Calculated properties

Task: estimate the r²SCAN result for the (11$\bar{2}$0) surface of YAu$_{4}$Zn$_{6}$ (space group #187).
Answer: specific surface energy 1.02 J/m²

Q: What does r²SCAN give for the (31$\bar{1}$) surface of Ba(SCN)$_{2}$ (space group #15)?
A: The specific surface energy is 0.22 J/m².

Task: estimate the r2SCAN+rVV10 result for the (11$\bar{1}$) surface of Y$_{4}$N$_{2}$Te$_{2}$S (space group #12).
Answer: specific surface energy 0.93 J/m²

Q: What does r2SCAN+rVV10 give for the (001) surface of MgZnSn$_{2}$As$_{4}$ (space group #82)?
A: The specific surface energy is 0.87 J/m².